r2SCAN run on Pd5Au2Te [I4/mmm], (100) surface, 10.2 Å film finished: mean nearest-neighbour distance = 2.748 angstrom, film thickness measured between the outermost atomic centers = 8.275 angstrom, shortest interatomic distance d_min = 2.639 angstrom
PBEsol run on W5Mo3 [Pmm2], neutral W-on-Mo antisite (next to 4 Mo and 4 W), 32-atom cell, W-rich finished: E_form = -0.02 eV
r2SCAN run on CoC₄N₂H₄Cl₂ [Cmmm], sheet, 3 layers thick (remark: doubtful: the cells may be in different spin or electronic states, so their differences needn't come from the stated change) finished: electron affinity (EA) = 4.22 eV
HSE06 run on lead diiodide (PbI₂), tin substitutional on lead in a sheet, substitution level 1/12 finished: calculated largest energy gap near the Fermi level = 2.908 eV, calculated energy gap between occupied and unoccupied states = 2.908 eV